{"compound": "monoclinic HfO2", "space_group": "P21/c, No. 14", "system": "pair made of a substitutional strontium impurity at the hafnium site and a substitutional tungsten impurity at the hafnium site, charge -2, spin 1, about C1 symmetry, nucleus: Hf with 7 O at 2.04 to 2.24 Å, 3.39 Å from the atom with the most spin", "method": "r2SCAN on HSE06 geometries", "Voronoi spin population of the atom [electrons]": 0.008}
{"compound": "4H-SiC", "space_group": "P63mc, No. 186", "system": "pair made of a substitutional scandium impurity at the silicon site and a native carbon interstitial, 4H polytype, charge -2, spin 1/2, on the quasi-cubic site of Si, about Cs symmetry, nucleus: Si with 4 C at 1.86 to 1.89 Å, 4.41 Å from the atom with the most spin, mean of 2 alike", "method": "PBEsol on HSE06 geometries", "Voronoi spin population of the atom [electrons]": 0.010}
{"compound": "diamond-cubic Ge", "system": "pair made of a sulfur substitutional and a silicon substitutional, at the measured lattice, charge +1, spin 1/2, about Cs symmetry, nucleus: Ge with 4 Ge at 2.44 to 2.45 Å, 6.09 Å from the atom with the most spin, mean of 2 alike", "method": "DD-PBE0 on HSE06 geometries", "Voronoi spin population of the atom [electrons]": 0.022}
{"compound": "beta-Ga2O3", "system": "pair made of a substitutional hafnium impurity at the gallium site and a substitutional zinc impurity at the gallium site, charge +1, spin 1/2, on the Ga site with 4 O at a mean 1.84 Å and the Ga site with 6 O at a mean 2.00 Å, about C1 symmetry, nucleus: Ga with 6 O at 1.92 to 2.06 Å, 2.02 Å from the atom with the most spin", "method": "HSE", "Voronoi spin population of the atom [electrons]": -0.005, "s contribution to the site's PAW-sphere spin magnetisation [electrons]": -0.003, "net p-electron spin within the atom's projector augmented-wave sphere [electrons]": -0.005}
{"compound": "beta-Si3N4", "space_group": "P63/m", "system": "Al on Si's site next to Hf on Si's site, charge 0, spin 1/2, about Cs symmetry, nucleus: Si with 4 N at 1.71 to 1.72 Å, 1.72 Å from the atom with the most spin", "method": "PBEsol on HSE06 geometries", "Voronoi spin population of the atom [electrons]": 0.006}
{"compound": "zinc-blende GaAs", "space_group": "F-43m", "system": "Ti on Ga's site, charge -1, spin 1, about Td symmetry, nucleus: Ga with 4 As at 2.42 to 2.47 Å, 4.03 Å from the atom with the most spin, mean of 12 alike", "method": "PBEsol on HSE06 geometries", "Voronoi spin population of the atom [electrons]": 0.014}
{"compound": "wurtzite AlN", "space_group": "P63mc", "system": "Ga on Al's site next to Zr on Al's site, charge 0, spin 1/2, about Cs symmetry, nucleus: Al with 4 N at 1.85 to 1.90 Å, 3.21 Å from the atom with the most spin, mean of 2 alike", "method": "r2SCAN on HSE06 geometries", "Voronoi spin population of the atom [electrons]": 0.007}
{"compound": "alpha-Al2O3", "system": "pair made of a substitutional gallium impurity at the aluminum site and an interstitial copper atom, charge 0, spin 1/2, about C3 symmetry, nucleus: Cu with 1 Ga at 2.10 Å, 6 O at 2.12 to 2.17 Å and 1 Al at 2.28 Å, part of the defect, 2.1 Å from the atom with the most spin", "method": "HSE", "remark": "this charge is never the stable one", "Voronoi spin population of the atom [electrons]": 0.166, "s contribution to the site's PAW-sphere spin magnetisation [electrons]": 0.038, "net p-electron spin within the atom's projector augmented-wave sphere [electrons]": 0.026, "d-projected spin magnetization within the atom's PAW sphere [electrons]": 0.060}
{"compound": "bixbyite Y2O3", "system": "pair made of a substitutional hafnium impurity at the yttrium site and a substitutional nitrogen impurity at the oxygen site, charge -1, spin 1/2, on the Y site with 6 O at a mean 2.28 Å, about C1 symmetry, nucleus: Y with 6 O at 2.28 to 2.36 Å, with the most spin", "method": "r2SCAN on HSE06 geometries", "Voronoi spin population of the atom [electrons]": 0.175}
{"compound": "ordered Hf0.5Zr0.5O2", "space_group": "Pc, No. 7", "system": "pair made of a substitutional fluorine impurity at the oxygen site and a substitutional tungsten impurity at the hafnium site, polar orthorhombic phase, Hf and Zr in alternate (001) planes, charge -1, spin 1, on the O site with 2 Hf and 1 Zr at a mean 2.11 Å, about C1 symmetry, nucleus: Zr with 7 O at 2.04 to 2.28 Å, 3.39 Å from the atom with the most spin", "method": "DD-PBE0 on HSE06 geometries", "Voronoi spin population of the atom [electrons]": 0.010}
{"compound": "diamond cubic Si", "space_group": "Fd-3m", "system": "Au on Si's site next to interstitial Cr, charge -1, spin 2, about Cs symmetry, nucleus: Si with 4 Si at 2.32 to 2.44 Å and 1 Cr at 2.49 Å, 2.49 Å from the atom with the most spin, mean of 2 alike", "method": "PBEsol on HSE06 geometries", "remark": "not a gapped ground state in this method; sensitive to the k-mesh", "Voronoi spin population of the atom [electrons]": 0.123}
{"compound": "hexagonal La2O3", "space_group": "P-3m1", "system": "Hf on La's site next to interstitial H, charge -1, spin 1/2, about Cs symmetry, nucleus: La with 7 O at 2.36 to 2.84 Å, 3.86 Å from the atom with the most spin", "method": "PBEsol on HSE06 geometries", "remark": "a lower, rearranged state exists; the cell is far too small for this state", "Voronoi spin population of the atom [electrons]": 0.065}
{"compound": "zinc-blende GaP", "system": "pair made of a substitutional silicon impurity at the gallium site and a substitutional tellurium impurity at the phosphorus site, charge +1, spin 1/2, about C3v symmetry, nucleus: Ga with 4 P at 2.36 to 2.37 Å, 7.74 Å from the atom with the most spin, mean of 6 alike", "method": "PBEsol on HSE06 geometries", "remark": "this charge is never the stable one", "Voronoi spin population of the atom [electrons]": 0.004}
{"compound": "zircon-type HfSiO4", "system": "substitutional tin impurity at the hafnium site, charge -1, spin 1/2, about D2d symmetry, nucleus: Hf with 8 O at 2.08 to 2.32 Å, 3.61 Å from the atom with the most spin, mean of 4 alike", "method": "r2SCAN on HSE06 geometries", "remark": "this charge is never the stable one", "Voronoi spin population of the atom [electrons]": 0.003}
{"compound": "rutile TiO2", "system": "substitutional cobalt impurity at the titanium site, charge -1, spin 2, about D2h symmetry, nucleus: Co with 6 O at 1.97 to 2.01 Å, part of the defect and with the most spin", "method": "DD-PBE0 on HSE06 geometries", "remark": "the ground state is unsure", "Voronoi spin population of the atom [electrons]": 3.098}
{"compound": "rutile SnO2", "space_group": "P42/mnm, No. 136", "system": "pair made of a substitutional antimony impurity at the tin site and a substitutional zinc impurity at the tin site, charge 0, spin 1/2, about Cs symmetry, nucleus: Sn with 6 O at 1.99 to 2.16 Å, 2.16 Å from the atom with the most spin", "method": "DD-PBE0 on HSE06 geometries", "Voronoi spin population of the atom [electrons]": -0.006}
{"compound": "rutile GeO2", "space_group": "P42/mnm", "system": "Si on Ge's site next to a vacancy of Ge, charge -3, spin 1/2, about C1 symmetry, nucleus: Si with 6 O at 1.76 to 1.81 Å, part of the defect, 1.8 Å from the atom with the most spin", "method": "DD-PBE0 on HSE06 geometries", "Voronoi spin population of the atom [electrons]": -0.010}
{"compound": "monoclinic ZrO2", "space_group": "P21/c, No. 14", "system": "pair made of a substitutional fluorine impurity at the oxygen site and a substitutional nitrogen impurity at the oxygen site, charge -1, spin 1/2, on the O site with 4 Zr at a mean 2.21 Å and the O site with 3 Zr at a mean 2.09 Å, about C1 symmetry, nucleus: Zr with 7 O at 2.08 to 2.26 Å, 3.24 Å from the atom with the most spin", "method": "r2SCAN on HSE06 geometries", "Voronoi spin population of the atom [electrons]": 0.168}